DFT results

Calculations on tetragonal Al₄AgCuNi₆ (#139) with PET-OMat-S (machine-learned potential) yield a formation energy per atom of -0.40 eV atom⁻¹.